Simulation summary

amorphous InGaZnO₄ cooled from the melt at 3 K/ps, O atom (bonded to 2 Ga and 2 Zn; 3.07 Å from the defect) at interstitial H (charge -1; as a hydroxyl; nearest metals Zn at 2.5 Å, Zn at 2.6 Å, Ga at 2.7 Å, Zn at 2.8 Å and Ga at 3.2 Å); r2SCAN (remark: not checked against measurements; a learned potential made the glass; metals trap two of the electrons, and in HSE06 such forms are almost never as stable as charge +1; includes a lasting rearrangement of the glass; without the cell's charged background, about 0.2 eV higher per unit of positive charge; with the core hole its sign may differ); initial-state ΔBE(O 1s) vs. the O mean in the defect-free film: 0.01 eV; initial-state contribution to the O 1s binding energy shift, referenced to the same atom with no defect present: -0.03 eV